First-principles data

We ran GGA-PBEsol on Mg4AlIn3 [R-3m] and found that its energy of formation is -0.05 eV per atom.
When trigonal ordered SnSe₀.₅S₁.₅ [P-3m1] is calculated with r²SCAN+rVV10, the energy of formation is -0.56 eV per atom.
We ran PET-OMat-S (machine-learned potential) on rhombohedral ordered Sn₀.₅Ge₀.₂₅Si₀.₂₅ [R3m] and found that its energy of formation is 0.18 eV per atom.
When tetragonal CuZrSiAs [P4/nmm] is calculated with r²SCAN, the energy of formation is -0.68 eV per atom.
We ran r²SCAN on a sheet of W4Te3S5 (remark: doubtful: it includes the strain energy of another functional's geometry) and found that its energy of formation is -0.54 eV per atom.
We ran MACE-MPA-0 (machine-learned potential) on tetragonal NbHfO₄ [I4₁/amd] and found that its energy of formation is -3.03 eV per atom.
We ran GGA-PBE on rhombohedral GaScO₃ [R32] and found that its energy of formation is -2.63 eV per atom.
We ran PBE+D3(BJ) on monoclinic Sn₂VS₃Se₃ [Cm] and found that its energy of formation is -0.50 eV per atom.
When a 2D sheet of epsilon-InSe [P-6m2] (1L) is calculated with optB88-vdW, the energy of formation is -0.45 eV per atom.
We ran PET-MAD-S 1.6 (machine-learned potential) on Cd2HgSeTe2 [P3m1] and found that its energy of formation is -0.50 eV per atom.
When chalcopyrite MgSiN₂ [I-42d] is calculated with PET-OMat-S (machine-learned potential), the energy of formation is -1.20 eV per atom.
As measured, SrF2 (cubic, Fm-3m) has a formation enthalpy of -1217.1 kJ/mol (298 K). We ran revPBE on SrF2 [Pnma] (remark: doubtful: it includes the strain energy of another functional's geometry) and found that its energy of formation is -3.73 eV per atom.